DFT results

[HSE06-D3(BJ)//r²SCAN+rVV10 with a ωB97M-V cluster correction] amorphous SiO2 with 1.4 free OH per nm², etch step (*O)SiF3 + HF(g) + H2O(g) → *OH + H2O(g) + SiF4(g) (HF breaking the last Si-O back bond, with H2O as the proton's relay; once the site has reacted with 2 HF), at the Si that starts bonded to F at 1.56, F at 1.57, F at 1.58 and O at 1.59 Å, whose 1.59 Å bond breaks, 1.45 nm² cell (remark: r2SCAN+rVV10 missed its lab check on barriers; a higher saddle may lie on the way; one patch of a glass that a learned potential made; one site of one small amorphous model; the barrier may be largely the molecule's release from another site; the saddle covers only a later part of the step; the surface is metastable, as it has a lower form): barrier height ΔE‡ above the adsorbed pre-reaction complex = 1.54 eV, overall activation energy (maximum energy rise from any state to any later state, desorption included) = 2.02 eV